With DD-r2SCANH, we obtain for ordered Hf$_{0.75}$Ti$_{0.25}$O$_{2}$ (Cmmm, no. 65) (at the lattice parameters of Hf$_{3}$ZrO$_{8}$) a calculated lowest direct band-gap energy E$_{dir}$ of 3.451 eV.